1. CH3 adsorbed on H-terminated Si(111), with one H on each top Si atom, coverage 0.87 per nm², reacted: CH4 (with H from the surface, unbound): RPBE-D3//r²SCAN+rVV10 (remark: not checked against measurements; other products may be lower) reactive adsorption energy from the gas (negative if exothermic) -1.43 eV
2. SiH2(NHtBu)2 adsorbed on bare β-Si3N4(0001), coverage 0.67 per nm², reacted: split into SiC8H19N2 (on N and Si), H (on Si) and 2 × H (on N), 1 Si-H and 2 N-H bonds opened: ωB97M-V//r²SCAN+rVV10 (remark: not checked against measurements; the surface is metastable, as it has a lower form; other products may be lower) reactive adsorption energy from the gas (negative if exothermic) -7.25 eV
3. Hf(NMe2)4 adsorbed on Ge(100)-(2×1), with one SH and one H on each dimer, and every SH on the same side of the row, coverage 0.78 per nm², reacted: HfC8H25N4 (with H from the surface, on S): ωB97M-V//r²SCAN+rVV10 (remark: not checked against measurements; other products may be lower) reactive adsorption energy from the gas (negative if exothermic) -1.39 eV
4. SiMe3F adsorbed on bare monoclinic ZrO2(-111), coverage 0.75 per nm², reacted: split into SiC3H9 (on O) and F (on Zr), 1 Si-F bond opened: r²SCAN+rVV10 (remark: not checked against measurements; other products may be lower) reactive adsorption energy from the gas (negative if exothermic) -2.10 eV
5. acetic acid adsorbed on α-cristobalite SiO2(101) with 4.9 Si-H per nm², coverage 0.61 per nm², reacted: C2H5O2 (with H from the surface, on Si): r²SCAN+rVV10 (remark: not checked against measurements; other products may be lower) reactive adsorption energy from the gas (negative if exothermic) -1.53 eV